Relaxed structures from a DFT study of interstitial C near the interface of SiO2 on the polar faces of 4H-SiC (model 3)

They can include metastable forms and reference structures, such as a clean host or a free molecule. Learned potentials proposed many of the starting structures, and made any amorphous part.

A periodic cell (C92H8O62Si119), relaxed in r2SCAN:
281
Lattice="11.0972 0 0 -0.4268 11.089 0 -0.2774 0.1456 26.3739" pbc="T T T"
C 4.122 4.497 0.638
C 3.27 7.471 0.568
C 11.03 0.032 0.721
C 8.015 0.789 0.685
C 10.14 3.016 0.734
C 7.143 3.764 0.694
C 1.152 5.241 0.736
C 0.316 8.21 0.74
C 5.47 9.663 0.7
C 2.503 10.5 0.689
C 5.051 1.581 0.81
C 2.022 2.286 0.77
C 9.296 5.98 0.778
C 6.295 6.697 0.777
C 8.46 8.963 0.796
Si 9.716 1.3 1.3
Si 3.676 2.772 1.303
Si 0.789 3.479 1.3
Si 8.861 4.251 1.323
Si 5.838 4.974 1.323
Si 2.861 5.738 1.272
Si 8.005 7.189 1.344
Si 5 7.94 1.303
Si 2.044 8.717 1.253
Si 4.224 10.934 1.346
Si 1.646 0.663 1.388
Si 6.74 2.053 1.364
Si -0.101 6.464 1.35
Si 10.164 9.408 1.425
Si 7.146 10.18 1.372
C 9.729 1.287 3.198
C 6.749 2.039 3.239
C 3.75 2.792 3.226
C 0.74 3.53 3.224
C 8.86 4.255 3.216
C 5.862 4.986 3.21
C 2.884 5.746 3.178
C -0.098 6.484 3.232
C 8.012 7.225 3.227
C 5.003 7.95 3.196
C 2.044 8.71 3.168
C 7.159 10.172 3.24
C 4.181 10.911 3.228
C 1.611 0.546 3.258
C 10.161 9.434 3.271
Si 2.455 4.013 3.834
Si 7.576 5.483 3.841
Si 4.582 6.222 3.833
Si 1.615 6.977 3.83
Si 6.717 8.44 3.848
Si 3.739 9.188 3.843
Si 6.307 0.318 3.869
Si 3.324 1.07 3.856
Si 0.337 1.806 3.854
Si 8.451 2.531 3.853
Si 5.443 3.268 3.855
Si 10.575 4.751 3.853
Si 9.721 7.7 3.874
Si 0.775 9.924 3.877
Si 8.87 10.666 3.869
C 8.448 2.526 5.745
C 5.453 3.268 5.746
C 2.46 4.019 5.738
C 7.579 5.487 5.737
C 4.588 6.226 5.729
C 1.612 6.976 5.734
C 6.719 8.438 5.741
C 3.734 9.182 5.741
C 6.304 0.307 5.754
C 3.316 1.054 5.752
C 0.33 1.792 5.752
C 10.573 4.758 5.751
C 9.717 7.708 5.761
C 0.761 9.918 5.771
C 8.867 10.659 5.757
Si 1.609 0.563 6.387
Si 9.725 1.296 6.373
Si 6.731 2.035 6.362
Si 3.738 2.784 6.362
Si 0.758 3.523 6.371
Si 8.869 4.259 6.361
Si 5.868 4.996 6.358
Si 2.884 5.738 6.365
Si -0.092 6.48 6.377
Si 8.007 7.211 6.367
Si 5.009 7.947 6.366
Si 2.036 8.688 6.389
Si 10.149 9.429 6.394
Si 7.156 10.159 6.373
Si 4.163 10.907 6.371
C 6.724 2.027 8.241
C 3.731 2.779 8.248
C 8.871 4.258 8.242
C 5.862 4.998 8.242
C 1.603 0.561 8.286
C 9.72 1.288 8.253
C 0.758 3.519 8.266
C 2.879 5.737 8.26
C -0.089 6.486 8.271
C 8.013 7.213 8.251
C 5.008 7.945 8.256
C 2.031 8.687 8.285
C 10.147 9.43 8.29
C 7.158 10.149 8.259
C 4.16 10.902 8.257
Si 7.155 3.763 8.84
Si 10.99 0.066 8.925
Si 8.011 0.791 8.863
Si 5.002 1.545 8.87
Si 2.038 2.29 8.912
Si 10.146 3.011 8.873
Si 4.149 4.498 8.884
Si 1.178 5.247 8.906
Si 9.3 5.989 8.879
Si 6.306 6.724 8.87
Si 3.302 7.45 8.915
Si 0.329 8.206 8.938
Si 8.445 8.925 8.916
Si 5.442 9.668 8.881
Si 2.455 10.412 8.91
C 8.001 0.777 10.737
C 7.157 3.763 10.703
C 6.313 6.724 10.748
C 10.98 0.071 10.839
C 4.99 1.542 10.757
C 2.04 2.295 10.825
C 10.144 2.999 10.755
C 4.14 4.497 10.78
C 1.17 5.248 10.809
C 9.314 5.991 10.766
C 3.293 7.442 10.829
C 8.453 8.913 10.832
C 5.439 9.659 10.768
C 2.45 10.413 10.807
C 0.332 8.217 10.863
Si 6.718 2.028 11.286
Si 8.876 4.254 11.311
Si 5.869 4.993 11.308
Si 1.602 0.566 11.438
Si 9.664 1.299 11.428
Si 0.735 3.522 11.412
Si 8.02 7.167 11.436
Si 5.018 7.928 11.39
Si 7.151 10.145 11.388
Si 4.165 10.898 11.391
Si 3.755 2.786 11.467
Si 2.865 5.71 11.472
Si -0.091 6.486 11.463
Si 2.044 8.705 11.491
Si 10.145 9.445 11.514
C 6.71 2.005 13.098
C 8.899 4.264 13.134
C 5.85 4.996 13.126
C 1.601 0.597 13.323
C 0.704 3.527 13.295
C 5.021 7.891 13.266
C 7.134 10.119 13.265
C 4.183 10.89 13.277
C 9.608 1.308 13.356
C 2.857 5.687 13.435
C -0.069 6.495 13.386
C 8.022 7.12 13.365
C 2.074 8.731 13.431
C 3.786 2.789 13.454
C 10.147 9.469 13.48
Si 6.315 0.341 13.773
Si 0.235 1.803 13.844
Si 6.733 8.36 13.847
Si 3.354 1.03 13.923
Si 8.278 2.663 13.863
Si 5.642 3.309 13.894
Si 10.506 4.767 13.887
Si 7.53 5.275 13.884
Si 4.624 6.148 13.86
Si 2.383 3.924 14.044
Si 1.642 7.005 14.036
Si 9.709 7.692 14.019
Si 3.847 9.168 13.967
Si 8.771 10.671 14.002
Si 0.797 10.001 14.068
C 7.159 3.739 15.113
O 6.426 0.554 15.392
O 3.413 0.839 15.548
O 0.092 1.869 15.458
O 10.197 4.825 15.52
O 4.836 5.945 15.473
H 9.696 7.659 15.502
O 6.695 8.254 15.474
O 4.213 9.142 15.604
O 8.444 10.688 15.64
O 2.046 3.646 15.681
O 1.76 7.201 15.677
O 0.994 10.249 15.716
H 7.164 3.733 16.198
Si 1.013 2.651 16.524
Si 5.537 8.739 16.498
Si 7.089 11.101 16.453
Si 2.382 0.166 16.598
Si 10.497 4.872 17.105
Si 4.691 6.038 17.068
Si 1.845 6.75 17.228
O 1.703 1.451 17.346
O 6.285 9.947 17.286
O 7.874 1.204 17.468
O -0.002 3.424 17.52
O 0.564 5.873 17.503
O 3.158 5.866 17.493
O 5.202 7.52 17.511
O 5.482 4.833 17.779
O 2.684 10.509 17.819
O 9.303 5.458 18.037
O 1.805 7.838 18.426
Si 7.567 1.655 18.964
O 6.996 3.162 19.039
Si 5.674 4.084 19.195
Si 2.552 10.492 19.431
Si 9.596 6.22 19.465
O 10.492 7.591 19.464
O 4.413 3.154 19.613
O 6.516 0.653 19.702
Si 0.896 8.173 19.736
O 8.971 1.594 19.777
O 3.802 9.566 19.905
O 1.132 9.787 19.865
O 8.144 6.64 20.018
O 3.057 0.892 20.08
O 5.913 5.218 20.319
O 10.358 5.102 20.381
O 5.87 7.879 20.503
Si 3.817 2.158 20.759
Si 6.726 6.537 20.773
Si 4.744 8.912 21.041
O 1.356 7.555 21.175
Si 6.245 0.586 21.312
Si 9.047 1.609 21.379
O 5.029 1.577 21.668
O 2.862 2.998 21.746
O 5.5 10.159 21.766
O 9.521 3.043 21.888
Si 10.339 4.435 21.851
O 10.029 0.439 21.953
O 7.596 1.185 22.002
O 3.801 8.085 22.049
O 2.832 5.636 22.083
Si 2.473 7.204 22.297
O 7.032 6.349 22.355
O 0.687 4.175 22.486
Si 2.295 4.214 22.64
O 9.549 5.461 22.794
O 8.087 9.568 23.112
Si 9.14 10.757 23.276
Si 8.173 5.963 23.421
O 2.014 7.478 23.865
O 10.417 10.123 24.062
O 2.69 4.117 24.219
O 8.59 7.28 24.248
Si 7.806 8.65 24.431
O 9.102 0.713 24.468
O 7.651 4.938 24.519
O 7.273 2.414 24.667
O 5.238 3.951 24.661
O 4.101 6.293 24.75
O 6.245 8.483 24.684
O 3.883 9.026 24.68
O 6.047 11.025 24.658
O 1.607 0.176 24.957
Si 3.187 7.608 25.042
O 3.767 0.307 25.059
Si 3.903 4.717 25.146
Si 7.619 0.955 25.216
Si 6.743 3.82 25.226
Si 5.256 9.7 25.227
Si -0.353 10.98 25.384
C 2.329 11.098 25.649
O 8.431 9.391 25.742
H 9.879 3.182 26.007
H 0.84 5.379 26.01
H -0.038 8.297 26.016
H 4.789 1.732 26.092
H 9.041 6.134 26.062
H 6.025 6.823 26.059

A periodic cell (C92H8O62Si119, charge -2), relaxed in r2SCAN:
281
Lattice="11.0972 0 0 -0.4268 11.089 0 -0.2774 0.1456 26.3739" pbc="T T T"
C 3.286 7.437 0.588
C 0.009 0.083 0.652
C 8.035 0.797 0.673
C 10.158 3.026 0.734
C 7.147 3.772 0.709
C 4.13 4.483 0.673
C 1.171 5.234 0.746
C 0.349 8.212 0.728
C 5.475 9.665 0.714
C 2.561 10.471 0.73
C 5.071 1.575 0.85
C 2.066 2.274 0.797
C 9.313 5.985 0.773
C 6.317 6.708 0.767
C 8.49 8.987 0.778
Si 9.789 1.269 1.249
Si 3.699 2.758 1.332
Si 0.81 3.463 1.286
Si 8.882 4.252 1.305
Si 5.854 4.985 1.319
Si 2.874 5.726 1.292
Si -0.08 6.483 1.328
Si 8.034 7.217 1.319
Si 5.021 7.948 1.284
Si 2.064 8.708 1.252
Si 10.227 9.498 1.314
Si 7.163 10.186 1.342
Si 1.643 0.627 1.357
Si 6.773 2.043 1.362
Si 4.253 10.924 1.391
C 9.747 1.293 3.194
C 0.761 3.527 3.23
C 8.877 4.259 3.214
C 5.88 4.994 3.217
C 2.898 5.741 3.2
C -0.08 6.487 3.226
C 8.03 7.231 3.218
C 5.02 7.949 3.199
C 2.064 8.705 3.181
C 10.181 9.442 3.232
C 7.175 10.178 3.236
C 1.642 0.549 3.268
C 6.771 2.042 3.25
C 3.773 2.792 3.259
C 4.203 10.914 3.27
Si 0.355 1.796 3.837
Si 8.479 2.528 3.838
Si 2.47 4.008 3.836
Si 10.593 4.753 3.836
Si 7.598 5.492 3.826
Si 4.599 6.227 3.83
Si 1.628 6.98 3.825
Si 9.743 7.723 3.839
Si 6.736 8.447 3.829
Si 3.757 9.186 3.843
Si 8.898 10.668 3.837
Si 6.333 0.319 3.87
Si 3.337 1.067 3.864
Si 5.468 3.27 3.854
Si 0.784 9.929 3.854
C 8.465 2.53 5.748
C 2.475 4.019 5.75
C 7.596 5.491 5.736
C 4.603 6.227 5.737
C 1.626 6.976 5.741
C 6.734 8.441 5.739
C 6.324 0.31 5.766
C 3.333 1.055 5.77
C 0.346 1.793 5.755
C 5.472 3.271 5.757
C 10.588 4.76 5.75
C 9.733 7.712 5.751
C 3.75 9.181 5.753
C 0.776 9.918 5.771
C 8.884 10.659 5.75
Si 8.885 4.261 6.349
Si 1.623 0.562 6.377
Si 9.741 1.295 6.359
Si 6.751 2.038 6.357
Si 3.755 2.784 6.359
Si 0.77 3.522 6.361
Si 5.885 4.998 6.351
Si 2.897 5.739 6.36
Si -0.081 6.483 6.362
Si 8.025 7.216 6.351
Si 5.027 7.948 6.359
Si 2.048 8.69 6.381
Si 10.163 9.431 6.376
Si 7.177 10.16 6.361
Si 4.181 10.907 6.368
C 6.738 2.028 8.247
C 8.883 4.26 8.243
C 5.876 5 8.247
C 8.026 7.214 8.249
C 1.614 0.561 8.29
C 9.732 1.288 8.253
C 3.745 2.781 8.255
C 0.769 3.52 8.269
C 2.891 5.738 8.265
C -0.078 6.488 8.271
C 5.022 7.946 8.261
C 2.043 8.688 8.288
C 10.159 9.43 8.289
C 7.172 10.149 8.261
C 4.173 10.902 8.264
Si 7.168 3.764 8.836
Si 11.001 0.066 8.917
Si 8.024 0.79 8.858
Si 5.015 1.546 8.867
Si 2.049 2.29 8.906
Si 10.157 3.011 8.866
Si 4.161 4.5 8.88
Si 1.188 5.248 8.899
Si 9.312 5.99 8.871
Si 6.319 6.725 8.864
Si 3.314 7.452 8.91
Si 0.339 8.207 8.93
Si 8.458 8.926 8.908
Si 5.456 9.669 8.877
Si 2.466 10.413 8.905
C 8.01 0.776 10.739
C 7.165 3.762 10.705
C -0.109 0.071 10.841
C 5 1.541 10.76
C 2.048 2.295 10.827
C 10.152 2.999 10.755
C 4.149 4.498 10.784
C 1.178 5.249 10.81
C 9.323 5.991 10.766
C 6.323 6.724 10.75
C 3.302 7.443 10.831
C 8.461 8.913 10.834
C 5.448 9.659 10.771
C 2.459 10.414 10.809
C 0.34 8.217 10.865
Si 6.727 2.028 11.284
Si 8.884 4.253 11.306
Si 5.878 4.993 11.306
Si 1.61 0.566 11.434
Si 9.672 1.299 11.424
Si 0.742 3.523 11.407
Si 8.029 7.167 11.432
Si 5.026 7.928 11.387
Si 7.16 10.145 11.386
Si 4.174 10.898 11.388
Si 3.763 2.785 11.464
Si 2.872 5.711 11.467
Si -0.084 6.485 11.459
Si 2.052 8.706 11.486
Si 10.151 9.445 11.51
C 6.717 2.003 13.1
C 8.903 4.262 13.131
C 5.856 4.995 13.126
C 1.606 0.597 13.323
C 0.709 3.527 13.294
C 5.027 7.889 13.266
C 7.139 10.117 13.269
C 4.189 10.889 13.278
C 9.614 1.308 13.357
C 2.86 5.688 13.436
C -0.065 6.494 13.389
C 8.028 7.119 13.364
C 2.078 8.732 13.429
C 3.792 2.787 13.459
C 10.149 9.469 13.482
Si 6.319 0.339 13.775
Si 0.24 1.804 13.841
Si 6.739 8.357 13.846
Si 3.359 1.026 13.926
Si 8.284 2.663 13.862
Si 5.648 3.309 13.894
Si 10.508 4.764 13.889
Si 7.536 5.274 13.882
Si 4.628 6.146 13.859
Si 2.388 3.925 14.042
Si 1.645 7.007 14.037
Si 9.713 7.692 14.018
Si 3.852 9.166 13.965
Si 8.773 10.672 14.008
Si 0.798 10.001 14.063
C 7.164 3.738 15.114
O 6.423 0.552 15.395
O 0.094 1.874 15.456
O 10.184 4.809 15.519
O 4.83 5.936 15.472
H 9.698 7.658 15.502
O 6.699 8.241 15.473
O 3.413 0.82 15.551
O 4.218 9.134 15.602
O 8.44 10.699 15.646
O 2.051 3.647 15.68
O 1.756 7.22 15.676
O 0.98 10.25 15.711
H 7.167 3.731 16.199
Si 1.016 2.655 16.523
Si 5.539 8.725 16.498
Si 7.083 11.105 16.466
Si 2.373 0.157 16.601
Si 10.481 4.864 17.108
Si 4.672 6.026 17.068
Si 1.823 6.762 17.229
O 1.705 1.453 17.338
O 6.284 9.934 17.281
O 7.846 1.2 17.49
O 0.004 3.425 17.52
O 0.543 5.878 17.47
O 3.135 5.874 17.481
O 5.199 7.505 17.504
O 5.429 4.802 17.775
O 2.64 10.483 17.825
O 9.288 5.434 18.041
O 1.772 7.826 18.439
Si 7.516 1.64 18.997
O 6.919 3.142 19.037
Si 5.607 4.068 19.21
Si 2.49 10.478 19.444
Si 9.538 6.208 19.48
O 10.456 7.565 19.454
O 4.335 3.157 19.634
O 6.448 0.631 19.695
O 8.913 1.61 19.802
Si 0.855 8.144 19.758
O 3.741 9.57 19.927
O 1.076 9.761 19.867
O 2.966 0.894 20.047
O 8.068 6.655 19.951
O 5.856 5.226 20.301
O 10.257 5.109 20.432
O 5.801 7.884 20.46
Si 6.668 6.553 20.75
Si 3.724 2.142 20.767
Si 4.687 8.9 21.058
O 1.32 7.506 21.177
Si 6.18 0.578 21.317
Si 8.988 1.595 21.422
O 4.926 1.53 21.655
O 2.754 2.959 21.752
O 5.452 10.144 21.77
O 9.96 0.416 21.914
O 9.443 3.049 21.907
Si 10.243 4.441 21.915
O 7.491 1.249 21.971
O 3.748 8.036 22.03
O 2.803 5.573 22.065
O 6.984 6.384 22.316
Si 2.435 7.137 22.311
O 0.613 4.223 22.507
Si 2.217 4.181 22.669
O 9.449 5.471 22.851
O 8.226 9.528 23.103
Si 9.245 10.764 23.337
Si 8.065 6.008 23.451
O 1.975 7.348 23.874
O -0.532 10.374 24.124
O 2.631 4.076 24.237
O 8.925 0.717 24.323
O 8.428 7.295 24.317
Si 7.721 8.732 24.427
O 7.468 4.99 24.505
O 6.149 8.653 24.625
O 3.825 8.889 24.647
O 5.98 11.11 24.642
O 7.29 2.463 24.689
O 5.16 3.826 24.711
O 4.08 6.202 24.757
O 1.524 11.169 24.895
Si 0.316 0.711 25.055
Si 3.159 7.513 25.056
Si 7.592 0.966 25.182
Si 6.686 3.813 25.249
Si 3.855 4.643 25.177
Si 5.049 9.86 25.199
O 3.656 11.116 25.171
O 8.38 9.432 25.73
C 2.489 10.94 25.665
H 9.924 3.169 26.007
H 0.871 5.372 26.019
H 6.039 6.853 26.046
H 0.024 8.372 26.002
H 4.786 1.712 26.132
H 9.057 6.149 26.056

A periodic cell (C92H8O62Si119, charge +2), relaxed in HSE06:
281
Lattice="11.0972 0 0 -0.4268 11.089 0 -0.2774 0.1456 26.3739" pbc="T T T"
C 3.271 7.463 0.545
C 4.09 4.472 0.578
C 8.009 0.791 0.732
C 5.002 1.52 0.7
C 1.831 2.181 0.673
C 7.109 3.754 0.676
C 1.119 5.225 0.726
C 5.499 9.646 0.681
C 2.44 10.428 0.711
C 10.982 0.055 0.829
C 10.072 3.01 0.768
C 9.262 5.965 0.785
C 6.279 6.692 0.753
C 0.29 8.194 0.755
C 8.466 8.96 0.806
Si 3.656 2.746 1.195
Si 2.841 5.719 1.249
Si 6.704 2.045 1.342
Si 5.812 4.966 1.304
Si 4.995 7.922 1.305
Si 2.003 8.604 1.299
Si 9.674 1.306 1.426
Si 0.668 3.523 1.352
Si 8.801 4.255 1.353
Si -0.141 6.456 1.361
Si 7.987 7.186 1.351
Si 10.153 9.411 1.439
Si 7.16 10.168 1.404
Si 4.269 10.899 1.351
Si 1.531 0.561 1.517
C 3.673 2.749 3.12
C 6.699 2.021 3.209
C 0.714 3.497 3.221
C 8.82 4.24 3.227
C 5.826 4.97 3.182
C 2.859 5.726 3.15
C -0.126 6.461 3.232
C 7.985 7.212 3.224
C 4.985 7.935 3.185
C 2.022 8.68 3.178
C 4.153 10.883 3.201
C 1.594 0.522 3.313
C 9.688 1.285 3.271
C 10.141 9.418 3.285
C 7.142 10.157 3.253
Si 5.395 3.252 3.815
Si 2.428 4.001 3.819
Si 7.54 5.474 3.848
Si 4.556 6.207 3.827
Si 1.587 6.944 3.843
Si 6.289 0.299 3.872
Si 3.308 1.045 3.863
Si 0.297 1.789 3.905
Si 8.399 2.527 3.882
Si 10.535 4.739 3.868
Si 9.694 7.684 3.888
Si 6.697 8.421 3.861
Si 3.72 9.155 3.852
Si 0.743 9.879 3.916
Si 8.849 10.641 3.908
C 6.279 0.288 5.741
C 3.3 1.037 5.738
C 8.41 2.512 5.75
C 5.411 3.248 5.702
C 2.44 3.997 5.71
C 10.551 4.734 5.745
C 7.551 5.471 5.728
C 4.563 6.211 5.71
C 1.591 6.954 5.728
C 6.697 8.421 5.737
C 3.714 9.166 5.731
C 0.309 1.775 5.767
C 9.696 7.687 5.761
C 0.743 9.896 5.782
C 8.846 10.638 5.772
Si 5.839 4.977 6.347
Si 1.592 0.542 6.401
Si 9.695 1.279 6.388
Si 6.695 2.019 6.359
Si 3.714 2.767 6.361
Si 0.74 3.508 6.381
Si 8.841 4.244 6.367
Si 2.865 5.718 6.364
Si -0.114 6.461 6.384
Si 7.984 7.193 6.373
Si 4.99 7.928 6.368
Si 2.019 8.664 6.401
Si 10.126 9.405 6.413
Si 7.133 10.138 6.382
Si 4.145 10.887 6.376
C 9.702 1.273 8.248
C 6.699 2.012 8.225
C 3.712 2.762 8.231
C 8.855 4.244 8.232
C 5.842 4.977 8.22
C 2.863 5.717 8.244
C 7.996 7.196 8.242
C 4.989 7.926 8.244
C 4.142 10.883 8.246
C 1.588 0.543 8.281
C 0.745 3.504 8.258
C -0.104 6.468 8.263
C 2.017 8.667 8.278
C 10.131 9.411 8.29
C 7.138 10.132 8.252
Si 7.138 3.747 8.831
Si 10.973 0.049 8.928
Si 7.992 0.775 8.858
Si 4.983 1.528 8.866
Si 2.023 2.273 8.913
Si 10.13 2.997 8.871
Si 4.132 4.48 8.878
Si 1.164 5.231 8.906
Si 9.285 5.974 8.878
Si 6.29 6.704 8.861
Si 3.288 7.43 8.915
Si 0.315 8.187 8.942
Si 8.428 8.907 8.918
Si 5.425 9.649 8.879
Si 2.44 10.392 8.911
C 7.989 0.761 10.72
C 4.977 1.525 10.74
C 10.135 2.983 10.74
C 7.147 3.746 10.684
C 6.302 6.707 10.729
C 2.03 2.279 10.811
C 4.128 4.479 10.762
C 1.162 5.233 10.796
C 9.306 5.976 10.752
C 3.283 7.424 10.815
C 8.443 8.896 10.82
C 5.426 9.64 10.755
C 2.441 10.396 10.797
C 10.542 11.146 10.828
C 0.324 8.201 10.851
Si 6.707 2.012 11.269
Si 8.867 4.239 11.299
Si 5.859 4.976 11.29
Si 1.592 0.551 11.43
Si 9.652 1.285 11.42
Si 0.725 3.507 11.402
Si 8.009 7.149 11.426
Si 5.008 7.909 11.38
Si 7.14 10.129 11.376
Si 4.157 10.882 11.383
Si 3.746 2.77 11.459
Si 2.858 5.693 11.466
Si -0.099 6.47 11.456
Si 2.037 8.688 11.486
Si 10.137 9.429 11.508
C 6.704 1.989 13.073
C 8.899 4.249 13.116
C 5.845 4.98 13.099
C 5.017 7.872 13.248
C 7.13 10.102 13.244
C 1.597 0.584 13.308
C 9.599 1.296 13.34
C 0.698 3.513 13.277
C 8.017 7.099 13.344
C 4.182 10.876 13.262
C 3.785 2.776 13.43
C 2.855 5.669 13.418
C -0.07 6.483 13.368
C 2.073 8.716 13.415
C 10.147 9.455 13.46
Si 6.317 0.327 13.759
Si 0.229 1.791 13.829
Si 8.27 2.65 13.839
Si 4.624 6.129 13.848
Si 6.731 8.343 13.824
Si 3.352 1.019 13.903
Si 5.639 3.295 13.867
Si 10.505 4.757 13.875
Si 7.525 5.257 13.858
Si 2.38 3.906 14.024
Si 1.643 6.989 14.022
Si 9.704 7.678 13.998
Si 3.848 9.153 13.951
Si 8.769 10.653 13.979
Si 0.8 9.989 14.056
C 7.151 3.724 15.079
O 6.455 0.551 15.372
O 0.086 1.861 15.439
O 6.702 8.241 15.446
O 3.417 0.84 15.525
O 10.211 4.832 15.507
O 4.856 5.916 15.456
H 9.683 7.65 15.479
O 4.226 9.129 15.579
O 8.456 10.656 15.611
O 2.045 3.626 15.653
O 1.776 7.18 15.658
O 1.015 10.239 15.7
H 7.155 3.72 16.163
Si 7.111 11.076 16.429
Si 1.013 2.639 16.501
Si 5.548 8.726 16.471
Si 2.396 0.164 16.578
Si 10.528 4.879 17.088
Si 4.721 6.023 17.051
Si 1.88 6.739 17.209
O 1.701 1.44 17.322
O 6.295 9.933 17.257
O 7.93 1.162 17.452
O 0.012 3.426 17.497
O 3.188 5.85 17.472
O 0.597 5.872 17.5
O 5.218 7.51 17.483
O 5.528 4.844 17.788
O 2.727 10.536 17.802
O 9.347 5.478 18.031
O 1.862 7.839 18.401
Si 7.643 1.637 18.938
O 7.082 3.147 18.998
Si 5.775 4.083 19.184
Si 9.658 6.272 19.43
O 10.553 7.639 19.432
Si 2.622 10.518 19.41
O 4.528 3.154 19.639
O 6.599 0.654 19.708
Si 0.957 8.203 19.698
O 9.042 1.559 19.769
O 3.876 9.6 19.9
O 1.209 9.81 19.851
O 8.218 6.712 19.99
O 3.138 0.909 20.082
O 6.054 5.196 20.323
O 10.409 5.182 20.39
O 5.912 7.856 20.495
Si 6.817 6.548 20.75
Si 3.922 2.154 20.76
Si 4.813 8.918 21.014
O 1.405 7.596 21.155
Si 6.343 0.566 21.307
Si 9.108 1.649 21.36
O 5.117 1.541 21.684
O 2.984 3.009 21.761
O 9.476 3.127 21.827
Si 10.386 4.459 21.819
O 5.61 10.133 21.762
O 10.222 0.645 22.019
O 7.706 1.132 22.018
O 3.86 8.111 22.038
O 2.843 5.666 22.092
O 7.165 6.391 22.337
Si 2.522 7.245 22.259
O 0.736 4.107 22.415
Si 2.335 4.217 22.593
O 9.662 5.445 22.86
O 8.646 9.695 23.283
Si 8.273 5.983 23.414
Si 9.585 10.974 23.386
O 2.092 7.562 23.844
O 2.716 4.142 24.192
O 8.74 7.289 24.252
O -0.137 10.886 24.261
Si 8.062 8.704 24.433
O 7.679 4.984 24.519
O 5.271 3.953 24.636
O 6.47 8.544 24.56
O 2.978 0.153 24.733
O 9.363 0.884 24.678
O 7.36 2.436 24.681
O 4.158 6.325 24.742
O 4.029 9.062 24.714
O 6.168 11.05 24.692
Si 3.249 7.647 25.01
Si 3.936 4.744 25.083
Si 6.778 3.851 25.196
Si 5.456 9.648 25.206
Si 7.699 1.004 25.282
Si -0.104 0.761 25.525
O 1.043 1.953 25.676
O 8.52 9.431 25.799
C 2.328 10.883 25.786
H 4.79 1.635 25.979
H 9.78 3.2 26.045
H 0.784 5.353 26.003
H 6.03 6.83 26.035
H -0.041 8.339 26.033
H 9.004 6.108 26.07
